Simulation summary

1. CN<sub>3</sub>Nb<sub>2</sub>V<sub>2</sub> (Pmm2, orthorhombic): DFT-PBEsol bulk modulus K 326 GPa
2. Nb<sub>3</sub>Si<sub>8</sub>Ti (Cm, monoclinic): DFT-PBEsol bulk modulus K 160 GPa
3. In4LaY (F-43m): WC bulk modulus K 65 GPa
4. MgPtPdSi (F-43m): HSEsol bulk modulus K 174 GPa
5. AuIrSr<sub>4</sub> (P4/mmm, tetragonal): PET-OMat-S (machine-learned potential) bulk modulus K 31 GPa
6. CoMg<sub>2</sub>Zn<sub>3</sub> (R-3m, rhombohedral): DFT-HSE06 bulk modulus K 88 GPa
7. LaScTe (P4/nmm, tetragonal): DFT-PBEsol bulk modulus K 69 GPa
8. HfPdCu4 (F-43m): PET-OMat-S (machine-learned potential) bulk modulus K 152 GPa
9. MgO<sub>6</sub>Pt<sub>3</sub> (Cmmm, orthorhombic): PET-OMAD-S (machine-learned potential) bulk modulus K 206 GPa
10. wurtzite-derived Mg<sub>2</sub>N<sub>3</sub>Sb: DFT-PBEsol bulk modulus K 121 GPa
11. Ag<sub>8</sub>F<sub>6</sub>S (R-3, rhombohedral): DFT-PBEsol bulk modulus K 75 GPa
12. Zn3Al3SbAs2Se3 (Cm): PET-MAD-S 1.6 (machine-learned potential) bulk modulus K 58 GPa
13. La<sub>2</sub>O<sub>6</sub>SrTi (R-3, rhombohedral): SevenNet-0 (machine-learned potential) bulk modulus K 89 GPa
14. PdSi<sub>2</sub>Ta<sub>2</sub> (Immm, orthorhombic): PET-OMAD-S (machine-learned potential) bulk modulus K 200 GPa
15. N<sub>2</sub>OTi<sub>2</sub> (Cmc2<sub>1</sub>, orthorhombic): DFT-r2SCAN bulk modulus K 92 GPa
16. Ba<sub>2</sub>NRuZn (P4/mmm, tetragonal): DFT-PBEsol bulk modulus K 63 GPa
17. Pt2GeO6 (C2/m): rVV10 bulk modulus K 83 GPa
18. Ba<sub>2</sub>ClO<sub>3</sub>Sc (P4/nmm, tetragonal): DFT-PBEsol bulk modulus K 73 GPa
19. Br<sub>2</sub>I<sub>2</sub>MnPb (C2/m, monoclinic): MACE-MPA-0+D3(BJ) (machine-learned potential) bulk modulus K 15 GPa
20. Ca<sub>2</sub>Zn<sub>3</sub> (P-3m1, trigonal): PET-OMat-S (machine-learned potential) bulk modulus K 27 GPa
21. Sb<sub>4</sub>SnY<sub>3</sub> (Pm-3m, cubic): PET-OMAD-S (machine-learned potential) bulk modulus K 57 GPa
22. HfIr<sub>2</sub>Sc<sub>2</sub> (P-3m1, trigonal): DFT-HSE06 bulk modulus K 144 GPa
23. ordered SrZn<sub>2</sub>Al<sub>0.5</sub>In<sub>0.5</sub>Si (C2, monoclinic): DFT-r2SCAN bulk modulus K 64 GPa
24. Ca<sub>4</sub>ClHN<sub>2</sub> (R-3m, rhombohedral): DFT-HSE06 bulk modulus K 58 GPa